Computed values

harmonic transition-state theory on r²SCAN+rVV10//rev-vdW-DF2 predicts that the reaction Ti(CH3CH(CH2)CH3)CpCl2* + H* → TiCpCl2* + CH3CH(CH3)CH3* on Al-terminated γ-TiAl(110) (remark: the same calculation in rev-vdW-DF2 missed its lab check on barriers; the barrier may be far too high, as the path may not begin at the reactant's lowest pose; the slab's lower magnetic state isn't used) has a base-10 logarithm of the per-site forward rate constant in s⁻¹ at 200 °C and unit coverages of -2.7, a base-10 logarithm of the per-site forward rate constant in s⁻¹ at 300 °C and unit coverages of 0.1 and a base-10 logarithm of the per-site forward rate constant in s⁻¹ at 400 °C and unit coverages of 2.1. r²SCAN+rVV10 predicts that the 180° domain wall on the (11-20) plane in wurtzite Al₀.₉₁₇Lu₀.₀₈₃N (armchair inversion domain boundary, single random configuration of 240 sites) has an a (single domain) of 3.153 Å and a cell length c (monodomain) of 5.021 Å.